With r²SCAN, we obtain for Mg2BiVO6 in Cmcm a largest single-site spin moment (m_max) of 0.000 μB.
Calculations on a sheet of SnGeRhVTe6 (ε_biax = +1.2% in plane) with HSE yield a largest single-site spin moment (m_max) of 2.007 μB.
Calculations on RbHgMnF6 in Imma with PBE+U yield a largest single-site spin moment (m_max) of 3.830 μB.
Calculations on CsFeTe2O6 in P63mc with PBE+U yield a largest single-site spin moment (m_max) of 4.330 μB.